Computed values

Si(001)-(2×1), bare except at the reaction site, reaction F* + H* → HF(g) (recombinative desorption) at facing atoms of two dimer rows (Si-F and Si-H), 2.36 nm² surface cell by r2SCAN+rVV10 → transition-state interatomic distance of the F–H bond made in the reaction 1.16 Å, transition-state interatomic distance of the Si–H bond broken in the reaction 2.00 Å, transition-state interatomic distance of the Si–F bond broken in the reaction 1.97 Å, lower bound on ν_imag at the transition state 1029 cm-1